Relaxed structures from a DFT study of these cases:
- an As vacancy with added F near the interface of Al2O3 on cation-terminated In0.5Ga0.5As(001)
- an As vacancy near the interface of Al2O3 on cation-terminated In0.5Ga0.5As(001)

They can include metastable forms and reference structures, such as a clean host or a free molecule. Learned potentials proposed many of the starting structures, and made any amorphous part.

A periodic cell (Al58As47FGa28H2In28O98, charge +1, net moment 1 μB), relaxed in r2SCAN:
262
Lattice="11.849 0 0 0 11.7451 0 0.4268 0.5867 31.418" pbc="T T T"
In 0.478 0.131 0.05
In 6.547 5.64 0.016
Ga 9.119 3.153 0.102
O 7.896 10.616 0.132
Ga 2.674 3.331 0.232
In 11.457 6.641 0.277
In 6.159 0.093 0.452
Ga 9 9.303 0.849
Ga 2.934 9.2 0.864
As 4.406 4.766 1.525
As 7.673 1.841 1.673
As 10.285 4.742 1.661
As 7.558 7.492 1.74
As 1.701 1.694 1.822
As 1.564 7.517 1.859
As 10.568 10.817 1.889
As 4.448 10.668 2.008
In 0.081 3.253 3.113
In 5.956 3.308 3.088
Ga 9.051 0.404 3.234
Ga 3.137 6.124 3.185
Ga 8.915 6.109 3.234
In 6.035 9.001 3.268
In 0.112 9.185 3.34
Ga 3.037 0.396 3.388
As 1.724 4.668 4.632
As 7.662 10.579 4.629
As 4.489 1.835 4.729
As 10.347 1.884 4.728
As 7.571 4.665 4.705
As 4.364 7.646 4.727
As 10.317 7.622 4.67
As 1.705 10.647 4.824
In 6.072 0.288 6.135
In 0.126 6.174 6.078
In 6.019 6.19 6.142
Ga 8.988 9.123 6.129
In 11.927 0.419 6.232
Ga 3.068 3.255 6.156
Ga 8.974 3.265 6.205
Ga 3.067 9.161 6.199
As 4.446 4.696 7.615
As 10.38 4.762 7.635
As 1.666 7.685 7.58
As 7.601 7.678 7.612
As 4.442 10.617 7.649
As 10.341 10.593 7.618
As 7.626 1.767 7.658
As 1.696 1.896 7.74
Ga 3.089 6.233 8.926
Ga 3.028 0.302 9.099
Ga 9.004 0.304 9.1
In 6.046 3.265 9.115
Ga 8.985 6.219 9.053
In 5.993 9.102 9.111
In 11.909 9.105 9.086
In 0.135 3.433 9.24
F 1.842 5.096 9.821
As 1.671 10.557 10.547
As 4.438 1.754 10.557
As 10.388 1.779 10.599
As 7.671 4.721 10.554
As 4.398 7.556 10.552
As 10.37 7.585 10.568
As 7.645 10.538 10.566
In 11.932 5.933 11.93
In 6.068 0.267 12.044
Ga 8.988 3.222 12.042
In 6.067 6.15 12.037
Ga 2.988 9.011 11.96
Ga 8.977 9.03 12.039
In 11.924 0.232 12.059
Ga 3.272 2.952 12.3
As 4.382 10.479 13.345
As 1.632 7.519 13.435
As 7.624 1.797 13.502
As 4.444 4.682 13.508
As 10.317 10.474 13.503
As 1.606 1.769 13.552
As 10.344 4.617 13.576
As 7.647 7.586 13.573
Ga 3.078 11.956 14.786
Ga 8.993 0.28 14.902
Ga 3.021 6.117 14.943
In 5.987 9.138 14.899
In 11.807 8.91 15.007
In 5.985 3.168 15.05
Ga 9.009 6.075 15.076
In 11.907 3.231 15.171
As 1.584 10.642 16.19
As 4.492 1.446 16.342
As 7.455 10.764 16.309
As 4.494 7.552 16.367
As 10.368 1.554 16.516
As 7.649 4.542 16.543
As 1.773 4.707 16.512
As 10.38 7.428 16.684
Ga 2.903 9.036 17.413
Ga 8.762 9.115 17.497
Ga 3.074 2.893 17.64
In 6.41 6.444 17.805
In 0.437 0.452 18.03
Ga 8.885 2.805 18.021
O 1.527 7.997 18.154
In 6.092 0.385 18.307
In 0.5 6.187 18.337
O 7.378 8.166 18.381
O 1.62 2.108 18.58
O 7.861 1.486 18.931
O 4.348 3.327 18.936
H 9.656 3.709 19.016
O 2.823 10.025 19.077
O 8.758 10.167 19.114
O 3.379 6.019 19.503
O 4.339 0.701 19.595
Al 1.364 8.989 19.589
O 5.742 10.255 19.665
O 0.745 4.613 19.768
Al 4.588 4.834 19.786
O 6.079 5.829 19.79
Al 7.236 9.297 19.761
O 11.512 9.33 19.826
O 11.68 11.757 19.959
Al 1.167 2.942 20.074
Al 10.205 10.641 20.131
Al 4.051 10.787 20.145
O 11.809 6.948 20.465
Al 4.396 2.241 20.584
Al 8.033 1.47 20.758
O 11.479 2.496 20.815
O 6.295 2.2 20.895
O 2.285 8.317 20.941
Al 3.12 6.81 20.993
O 9.596 0.485 21.114
O 2.622 2.924 21.084
O 7.217 8.208 21.191
Al 0.484 5.504 21.256
Al 11.026 8.335 21.334
O 4.773 4.02 21.371
Al 6.222 6.712 21.362
O 9.609 9.532 21.403
O 8.589 3.094 21.498
Al 11.445 0.846 21.644
O 3.213 10.611 21.791
Al 10.317 3.282 21.945
Al 6.732 3.685 21.91
O 7.365 11.92 21.922
O 2.149 5.657 21.988
O 4.574 6.927 21.98
O 4.328 1.185 22.171
O 10.984 4.904 22.236
O 1.275 0.919 22.386
Al 3.094 4.074 22.438
O 6.951 5.435 22.357
O 9.921 7.386 22.468
Al 8.519 8.549 22.496
O 0.361 9.047 22.516
Al 2.179 9.242 22.466
Al 6.007 1.079 22.621
Al 9.001 11.491 22.814
Al 2.895 12.092 22.825
O 10.884 11.434 23.028
O 11.036 2.305 23.243
O 6.542 2.691 23.359
Al 10.305 6.027 23.494
O 1.63 3.743 23.605
O 2.905 8.094 23.631
O 4.186 4.745 23.695
O 8.576 9.959 23.668
Al 1.073 2.054 23.794
Al 3.831 6.554 23.804
O 7.628 7.684 23.829
Al 11.83 10.218 23.815
O 8.856 1.169 23.952
Al 7.295 5.984 24.045
O 1.819 10.331 24.059
O 8.973 5.171 24.237
O 6.193 0.457 24.383
O 2.824 1.282 24.359
O 11.781 6.357 24.44
Al 7.35 1.778 24.611
Al 1.211 5.103 24.731
O 5.309 6.802 24.731
Al 10.337 1.673 24.9
Al 8.198 8.934 25.098
Al 2.429 8.978 25.095
O 12.116 1.446 25.234
Al 5.063 4.646 25.244
O 11.045 9.55 25.237
O 6.824 4.778 25.251
O 2.659 5.936 25.252
O 6.377 9.539 25.392
O 9.494 7.557 25.553
Al 8.561 4.138 25.712
Al 11.428 7.766 25.705
O 10.262 3.354 25.779
Al 3.717 1.457 25.885
Al 5.42 8.152 25.892
Al 6.098 11.218 25.859
O 4.652 3.021 25.969
O 7.852 2.517 26.079
O 1.27 8.312 26.212
O 3.753 8.752 26.216
O 9.771 0.493 26.272
O 1.06 4.3 26.312
O 4.593 11.798 26.546
O 8.612 9.694 26.697
Al 10.307 10.502 26.699
Al 0.761 1.047 26.845
O 4.559 5.356 26.91
Al 2.644 5.104 27.024
O 2.416 1.488 27.126
Al 11.44 3.667 27.09
Al 9.398 6.648 27.06
O 11.162 6.567 27.057
O 6.591 7.469 27.086
O 12.117 11.172 27.064
O 6.967 12.045 27.209
O 8.752 5.034 27.259
Al 8.482 1.266 27.367
Al 2.621 8.096 27.6
Al 4.884 3.66 27.74
O 11.573 2.072 27.874
O 1.94 6.452 27.986
Al 7.647 8.833 28.038
Al 5.62 6.329 28.132
O 3.129 3.808 28.214
O 10.836 9.452 28.216
O 4.184 7.561 28.415
O 6.073 9.712 28.447
Al 5.433 12.099 28.357
O 4.938 2.089 28.475
O 8.845 2.656 28.549
O 6.297 4.609 28.481
Al 12.13 6.209 28.455
O 8.882 7.46 28.472
Al 12.223 10.42 28.626
Al 8.042 4.212 28.724
O 11.766 4.498 28.688
O 1.971 9.524 28.695
Al 3.104 1.953 28.756
O 9.25 12.039 28.817
Al 10.554 1.429 29.224
O 3.728 11.901 29.15
Al 5.207 8.567 29.436
Al 10.007 8.476 29.465
O 8.447 9.494 29.533
O 11.451 7.187 29.689
O 11.758 11.784 29.722
O 6.201 7.115 29.751
Al 3.035 10.474 29.765
Al 8.087 11.155 29.788
O 6.534 12.029 29.837
O 1.748 2.144 29.927
Al 0.656 3.546 30.019
O 8.347 4.752 30.439
O 10.91 2.688 30.578
O 4.192 9.384 30.595
H 4.163 3.295 30.692
O 1.501 4.668 31.067
O 10.483 8.835 31.183
O 2.15 10.791 31.253

A periodic cell (Al58As47FGa28H2In28O98, charge +2), relaxed in r2SCAN:
262
Lattice="11.849 0 0 0 11.7451 0 0.4268 0.5867 31.418" pbc="T T T"
In 0.482 0.123 0.031
In 6.562 5.628 0
Ga 9.129 3.142 0.092
O 7.903 10.606 0.125
Ga 2.673 3.316 0.209
In 11.471 6.619 0.26
In 6.168 0.084 0.441
Ga 9.01 9.293 0.831
Ga 2.943 9.193 0.853
As 4.426 4.744 1.515
As 7.688 1.823 1.667
As 10.293 4.73 1.656
As 7.576 7.476 1.735
As 1.714 1.677 1.808
As 1.582 7.494 1.836
As 10.581 10.799 1.883
As 4.463 10.656 2.003
In 0.085 3.23 3.085
In 5.98 3.293 3.075
Ga 9.061 0.384 3.222
Ga 3.161 6.111 3.155
Ga 8.93 6.095 3.229
In 6.052 8.987 3.25
In 0.121 9.145 3.31
Ga 3.055 0.388 3.371
As 1.731 4.659 4.595
As 7.679 10.557 4.624
As 4.509 1.829 4.722
As 10.358 1.868 4.718
As 7.603 4.638 4.714
As 4.386 7.622 4.714
As 10.339 7.594 4.678
As 1.72 10.61 4.785
In 6.092 0.275 6.115
Ga 3.063 3.259 6.105
In 0.141 6.122 6.072
In 6.048 6.174 6.125
Ga 9.005 9.098 6.119
In 11.927 0.36 6.175
Ga 9.009 3.244 6.221
Ga 3.098 9.153 6.162
As 4.444 4.675 7.62
As 7.639 7.641 7.615
As 1.661 7.68 7.571
As 4.478 10.58 7.626
As 10.345 10.575 7.614
As 1.754 1.804 7.653
As 7.635 1.753 7.655
As 10.45 4.714 7.695
Ga 3.36 6.48 8.766
Ga 3.095 0.28 9.071
Ga 8.995 0.277 9.096
In 6.045 3.225 9.124
Ga 8.996 6.164 9.066
In 6.063 9.117 9.095
In 11.94 9.137 9.095
In 11.961 3.121 9.173
As 4.402 1.765 10.549
As 10.339 7.632 10.542
As 1.669 10.61 10.54
As 10.345 1.712 10.643
As 7.641 4.723 10.555
As 4.447 7.617 10.588
As 7.628 10.574 10.59
F 1.612 3.945 10.823
Ga 2.992 9.099 11.941
In 6.032 0.323 12.046
Ga 2.937 3.11 12
Ga 8.953 3.229 12.019
In 6.043 6.121 12.086
Ga 8.934 9.059 12.054
In 11.912 11.96 12.128
In 11.69 6.338 12.335
As 4.31 4.654 13.4
As 4.39 10.508 13.361
As 1.601 1.787 13.535
As 7.606 1.828 13.507
As 1.699 7.66 13.536
As 10.285 10.469 13.536
As 10.312 4.582 13.607
As 7.629 7.587 13.58
Ga 3.074 12.011 14.769
Ga 8.97 0.306 14.917
In 5.981 9.151 14.916
In 5.89 3.209 14.978
Ga 3.046 6.107 14.952
Ga 8.973 6.08 15.11
In 11.792 8.992 15.115
In 11.932 3.213 15.19
As 1.609 10.7 16.214
As 4.49 1.468 16.338
As 7.445 10.78 16.319
As 4.491 7.562 16.373
As 10.354 1.572 16.525
As 7.58 4.541 16.508
As 1.769 4.727 16.516
As 10.367 7.426 16.706
Ga 2.904 9.054 17.419
Ga 8.754 9.128 17.507
Ga 3.072 2.906 17.645
In 6.407 6.457 17.815
Ga 8.853 2.828 18.013
In 0.428 0.475 18.051
O 1.514 8.023 18.143
In 6.086 0.401 18.321
In 0.516 6.2 18.362
O 7.368 8.183 18.384
O 1.613 2.131 18.577
O 7.857 1.496 18.927
O 4.348 3.339 18.932
H 9.602 3.77 18.987
O 2.825 10.033 19.079
O 8.755 10.181 19.115
O 3.372 6.028 19.5
O 4.329 0.713 19.585
Al 1.361 9.003 19.591
O 5.742 10.274 19.666
O 0.745 4.622 19.774
Al 4.582 4.843 19.789
O 6.074 5.838 19.789
Al 7.234 9.311 19.772
O 11.506 9.338 19.822
O 11.681 11.763 19.969
Al 1.164 2.951 20.081
Al 10.203 10.651 20.137
Al 4.05 10.799 20.15
O 11.81 6.955 20.463
Al 4.394 2.248 20.586
Al 8.032 1.475 20.759
O 11.471 2.505 20.807
O 6.292 2.204 20.89
O 2.282 8.322 20.937
Al 3.118 6.816 20.995
O 9.593 0.491 21.115
O 2.622 2.929 21.083
O 7.213 8.215 21.192
Al 0.482 5.512 21.266
Al 11.022 8.342 21.334
O 4.771 4.024 21.369
Al 6.221 6.717 21.366
O 9.604 9.537 21.401
O 8.586 3.1 21.494
Al 11.44 0.861 21.658
O 3.212 10.614 21.789
Al 10.313 3.291 21.943
Al 6.731 3.689 21.91
O 7.362 11.922 21.919
O 2.149 5.662 21.99
O 4.572 6.928 21.979
O 4.327 1.183 22.165
O 10.981 4.909 22.239
O 1.276 0.925 22.385
Al 3.093 4.078 22.439
O 6.95 5.438 22.355
O 9.922 7.391 22.465
Al 8.518 8.552 22.497
O 0.36 9.053 22.511
Al 2.179 9.244 22.465
Al 6.004 1.079 22.621
Al 8.996 11.493 22.816
Al 2.893 12.092 22.825
O 10.88 11.437 23.032
O 11.036 2.299 23.23
O 6.538 2.692 23.357
Al 10.301 6.035 23.498
O 1.628 3.747 23.602
O 2.906 8.095 23.629
O 4.187 4.745 23.694
O 8.575 9.962 23.669
Al 1.08 2.056 23.795
Al 3.833 6.555 23.807
O 7.629 7.684 23.828
Al 11.831 10.221 23.814
O 8.851 1.174 23.949
Al 7.29 5.986 24.047
O 1.822 10.334 24.056
O 8.972 5.172 24.235
O 6.189 0.457 24.381
O 2.826 1.285 24.357
O 11.785 6.361 24.435
Al 7.345 1.781 24.612
Al 1.212 5.107 24.729
O 5.316 6.8 24.727
Al 10.338 1.669 24.892
Al 8.201 8.933 25.097
Al 2.432 8.981 25.094
O 12.117 1.448 25.23
Al 5.066 4.637 25.24
O 6.826 4.773 25.249
O 11.048 9.548 25.234
O 2.663 5.937 25.252
O 6.382 9.537 25.392
O 9.499 7.554 25.547
Al 8.564 4.134 25.704
Al 11.434 7.767 25.701
O 10.264 3.349 25.77
Al 3.72 1.453 25.883
Al 5.425 8.149 25.89
Al 6.098 11.214 25.854
O 4.656 3.014 25.967
O 7.852 2.515 26.083
O 1.275 8.312 26.211
O 3.759 8.749 26.213
O 1.064 4.3 26.309
O 9.774 12.233 26.264
O 4.595 11.793 26.546
O 8.618 9.688 26.699
Al 10.311 10.498 26.696
Al 0.763 1.044 26.839
O 4.565 5.35 26.907
Al 2.65 5.1 27.02
O 11.168 6.563 27.048
O 2.419 1.484 27.123
Al 11.443 3.662 27.08
Al 9.403 6.641 27.051
O 6.598 7.465 27.084
O 12.119 11.17 27.06
O 6.968 12.04 27.205
O 8.761 5.025 27.255
Al 8.485 1.255 27.358
Al 2.626 8.092 27.595
Al 4.89 3.655 27.736
O 11.579 2.071 27.871
O 1.948 6.447 27.984
Al 7.656 8.823 28.036
Al 5.627 6.322 28.125
O 3.133 3.804 28.213
O 10.843 9.444 28.212
Al 12.136 6.202 28.441
O 4.192 7.557 28.41
Al 5.436 12.097 28.351
O 4.943 2.086 28.476
O 6.306 4.601 28.478
O 8.889 7.449 28.468
O 6.089 9.707 28.453
O 8.866 2.644 28.551
Al 12.227 10.417 28.619
Al 3.109 1.948 28.75
Al 8.053 4.2 28.715
O 11.767 4.494 28.682
O 1.975 9.52 28.693
O 9.251 12.025 28.805
O 3.733 11.898 29.15
Al 10.541 1.434 29.209
Al 5.215 8.561 29.432
Al 10.017 8.465 29.458
O 8.457 9.479 29.538
O 6.206 7.106 29.749
O 11.456 7.174 29.681
O 11.756 11.782 29.715
Al 3.041 10.468 29.758
Al 8.089 11.14 29.776
O 6.54 12.024 29.832
O 1.759 2.143 29.931
Al 0.658 3.54 30.006
O 8.355 4.738 30.436
O 10.916 2.681 30.577
O 4.2 9.38 30.59
H 4.179 3.296 30.682
O 1.498 4.66 31.067
O 10.498 8.819 31.18
O 2.158 10.785 31.251

A periodic cell (Al58As47FGa28H2In28O98, charge +2), relaxed in r2SCAN:
262
Lattice="11.849 0 0 0 11.7451 0 0.4268 0.5867 31.418" pbc="T T T"
In 0.477 0.124 0.031
In 6.548 5.628 0
Ga 9.118 3.141 0.092
O 7.891 10.608 0.125
Ga 2.666 3.318 0.216
In 11.454 6.619 0.267
In 6.152 0.078 0.442
Ga 8.995 9.292 0.832
Ga 2.929 9.185 0.851
As 4.401 4.755 1.509
As 7.668 1.825 1.659
As 10.271 4.732 1.659
As 7.55 7.482 1.727
As 1.7 1.676 1.813
As 1.561 7.496 1.842
As 10.563 10.809 1.872
As 4.445 10.648 2.001
In 0.074 3.239 3.083
In 5.951 3.292 3.057
Ga 9.042 0.388 3.213
Ga 3.135 6.109 3.166
Ga 8.893 6.097 3.223
In 6.027 8.981 3.257
In 0.103 9.164 3.304
Ga 3.033 0.372 3.373
As 1.717 4.653 4.609
As 10.299 7.618 4.647
As 7.655 10.563 4.618
As 4.496 1.814 4.704
As 10.337 1.874 4.705
As 7.537 4.657 4.699
As 4.359 7.625 4.723
As 1.706 10.601 4.802
In 0.118 6.175 6.029
In 6.067 0.267 6.12
Ga 3.082 3.244 6.105
Ga 8.975 9.108 6.115
In 11.912 0.372 6.167
Ga 8.944 3.249 6.164
In 5.984 6.168 6.159
Ga 3.065 9.128 6.197
As 7.615 1.76 7.642
As 4.388 4.675 7.639
As 10.348 4.771 7.578
As 1.641 7.652 7.58
As 7.595 7.657 7.61
As 4.445 10.589 7.643
As 10.327 10.591 7.601
As 1.745 1.813 7.652
In 11.947 3.301 8.993
Ga 2.956 6.141 8.969
Ga 8.96 6.185 9.044
Ga 3.049 0.273 9.097
Ga 9.005 0.312 9.081
In 6.035 3.256 9.093
In 5.97 9.06 9.108
In 11.925 9.132 9.05
F 1.611 4.997 9.819
As 7.642 4.725 10.548
As 4.34 7.509 10.546
As 10.324 7.648 10.517
As 7.626 10.547 10.544
As 1.668 10.566 10.545
As 4.451 1.742 10.553
As 10.418 1.808 10.575
Ga 3.022 9.052 11.939
In 6.094 0.284 12.048
Ga 8.986 3.241 11.997
In 6.058 6.171 12.041
Ga 8.949 9.079 12.037
In 11.935 0.251 12.056
Ga 3.343 2.918 12.338
In 11.708 6.367 12.279
As 4.406 10.498 13.348
As 1.617 1.788 13.546
As 7.652 1.825 13.494
As 4.458 4.694 13.521
As 1.716 7.641 13.541
As 10.325 10.497 13.499
As 10.346 4.601 13.582
As 7.651 7.604 13.569
Ga 3.102 11.983 14.784
Ga 9.004 0.301 14.903
In 6.003 9.158 14.914
Ga 3.051 6.11 14.992
In 6.011 3.185 15.062
Ga 9.011 6.101 15.091
In 11.809 9.001 15.088
In 11.944 3.242 15.196
As 1.622 10.693 16.221
As 4.512 1.463 16.345
As 7.466 10.792 16.312
As 4.516 7.57 16.383
As 10.381 1.571 16.514
As 7.67 4.563 16.549
As 1.782 4.726 16.541
As 10.387 7.45 16.697
Ga 2.922 9.052 17.43
Ga 8.766 9.14 17.505
Ga 3.089 2.901 17.652
In 6.43 6.46 17.823
Ga 8.905 2.816 18.036
In 0.442 0.477 18.053
O 1.527 8.026 18.148
In 6.103 0.402 18.33
In 0.517 6.211 18.372
O 7.385 8.191 18.385
O 1.626 2.13 18.581
O 7.877 1.5 18.932
O 4.363 3.342 18.934
H 9.675 3.732 19.017
O 2.836 10.038 19.083
O 8.765 10.191 19.114
O 3.375 6.029 19.503
O 4.339 0.717 19.588
Al 1.369 9.011 19.595
O 5.755 10.28 19.666
O 0.748 4.623 19.777
Al 4.589 4.846 19.793
O 6.08 5.842 19.791
Al 7.247 9.316 19.774
O 11.513 9.34 19.824
O 11.688 11.767 19.968
Al 1.171 2.953 20.084
Al 10.211 10.655 20.14
Al 4.06 10.804 20.155
O 11.81 6.954 20.465
Al 4.403 2.252 20.59
Al 8.04 1.479 20.765
O 11.479 2.507 20.811
O 6.3 2.206 20.89
O 2.286 8.324 20.939
Al 3.12 6.818 20.998
O 9.601 0.493 21.118
O 2.63 2.932 21.083
O 7.218 8.218 21.192
Al 0.484 5.512 21.27
Al 11.026 8.343 21.335
O 4.778 4.026 21.372
Al 6.225 6.721 21.37
O 9.606 9.537 21.398
O 8.591 3.103 21.498
Al 11.445 0.865 21.664
O 3.219 10.616 21.792
Al 10.318 3.292 21.947
Al 6.736 3.69 21.914
O 7.368 11.922 21.919
O 2.151 5.663 21.991
O 4.575 6.929 21.98
O 4.333 1.184 22.166
O 10.982 4.912 22.243
O 1.282 0.927 22.386
Al 3.095 4.08 22.442
O 6.952 5.44 22.358
O 9.925 7.393 22.465
Al 8.522 8.553 22.498
O 0.364 9.054 22.512
Al 2.182 9.246 22.468
Al 6.01 1.077 22.624
Al 9.002 11.494 22.819
Al 2.898 12.094 22.827
O 10.884 11.436 23.032
O 11.039 2.297 23.231
O 6.542 2.691 23.358
Al 10.299 6.038 23.502
O 1.629 3.747 23.602
O 2.908 8.096 23.629
O 4.189 4.745 23.696
O 8.579 9.962 23.669
Al 1.084 2.056 23.799
Al 3.834 6.555 23.812
O 7.631 7.686 23.826
Al 11.833 10.22 23.817
O 8.854 1.175 23.95
Al 7.285 5.99 24.051
O 1.824 10.334 24.057
O 8.969 5.175 24.237
O 6.193 0.456 24.381
O 2.828 1.286 24.358
O 11.784 6.362 24.437
Al 7.348 1.78 24.614
Al 1.211 5.108 24.73
O 5.32 6.804 24.725
Al 10.339 1.67 24.896
Al 8.201 8.934 25.097
Al 2.433 8.98 25.095
O 12.118 1.448 25.232
Al 5.066 4.631 25.242
O 6.824 4.772 25.249
O 11.047 9.548 25.235
O 2.662 5.939 25.251
O 6.381 9.537 25.389
O 9.498 7.554 25.546
Al 8.563 4.136 25.706
Al 11.433 7.767 25.704
O 10.264 3.352 25.769
Al 3.718 1.452 25.887
Al 5.425 8.151 25.89
Al 6.098 11.214 25.856
O 4.656 3.011 25.968
O 7.853 2.516 26.083
O 1.274 8.313 26.21
O 3.758 8.749 26.213
O 9.772 0.49 26.266
O 1.064 4.3 26.309
O 4.592 11.791 26.545
O 8.616 9.69 26.697
Al 10.309 10.499 26.698
Al 0.76 1.044 26.843
O 4.562 5.349 26.904
Al 2.648 5.1 27.022
O 2.416 1.484 27.125
Al 11.442 3.664 27.082
Al 9.401 6.643 27.053
O 11.165 6.565 27.05
O 6.596 7.464 27.081
O 12.116 11.17 27.06
O 6.966 12.042 27.205
O 8.758 5.027 27.255
Al 8.482 1.258 27.361
Al 2.623 8.091 27.595
Al 4.887 3.654 27.738
O 11.574 2.071 27.871
O 1.944 6.448 27.984
Al 7.651 8.824 28.035
Al 5.624 6.322 28.123
O 3.131 3.805 28.213
O 10.839 9.445 28.213
Al 12.132 6.204 28.446
O 4.188 7.554 28.407
O 6.08 9.707 28.447
Al 5.431 12.095 28.351
O 4.939 2.084 28.475
O 6.301 4.602 28.477
O 8.885 7.451 28.467
O 8.858 2.647 28.551
Al 12.224 10.416 28.62
Al 8.047 4.203 28.715
O 11.765 4.495 28.683
O 1.972 9.519 28.69
Al 3.105 1.949 28.753
O 9.247 12.028 28.807
O 3.727 11.898 29.15
Al 10.541 1.432 29.212
Al 5.209 8.56 29.43
Al 10.01 8.467 29.459
O 8.45 9.483 29.534
O 6.203 7.107 29.744
O 11.451 7.177 29.683
O 11.753 11.782 29.714
Al 3.036 10.468 29.758
Al 8.083 11.144 29.778
O 6.532 12.022 29.831
O 1.75 2.143 29.927
Al 0.651 3.54 30.01
O 8.347 4.742 30.435
O 10.908 2.682 30.576
O 4.192 9.376 30.588
H 4.165 3.285 30.687
O 1.491 4.658 31.071
O 10.482 8.817 31.183
O 2.148 10.781 31.248
